DFT results

Calculations on the (001) facet of CaBi2O4 [No. 12] (18.3 Å thin film) with HSE yield a surface energy σ of 0.2 J/m².
With HSE06+D3(BJ), we obtain for a sheet of MoReS4 [Pm] (1 layer) a theoretical minimum direct band gap of 1.284 eV and a mh* (harmonic average over directions) of 1.007 m_e.
With BEEF-vdW, we obtain for MgScGa [Pnma] an electronic DOS in a window of about ±0.4 eV centered on the Fermi energy of 0.616 states/eV per atom.
With HISS, we obtain for Te_As (site 3 of 3) in Sc6PAs5 [No. 12] (1 of 20 replaced) an electronic DOS in a window of about ±0.4 eV centered on the Fermi energy of 0.085 states/eV per atom.
Calculations on Co_Fe in fcc elemental iron (x_Co = 12.5%) with r²SCAN yield a length of lattice vector a of 3.627 angstrom, a doped-site bond distance d_avg, averaged over the 12 nearest neighbours of 2.565 angstrom and a volumetric strain based on volume per atom of -1.671 %.
With HSE, we obtain for the (010) facet of Mg2Cd2STe3 [No. 8] (4.4 Å thin film) an electron affinity (EA) of 3.0 eV.
Calculations on Sb_Al in nickel(II) aluminate (NiAl2O4) [No. 141] (1 of 8 replaced) with GGA-PBEsol yield an electronic DOS in a window of about ±0.4 eV centered on the Fermi energy of 0.399 states/eV per atom, an electron spin polarization in an energy window around EF of -99.13 %, a cell spin magnetic moment of 6 μB and a max. atomic spin moment ms of 1.310 μB.
Calculations on Ru_Al^{×} (next to 6 Al, 4 Cu and 4 Ru) in Ru2Co2CuAl5 [No. 123] (40 atoms/cell) with HSE12s yield an electronic DOS in a window of about ±0.4 eV centered on the Fermi energy of 0.241 states/eV per atom.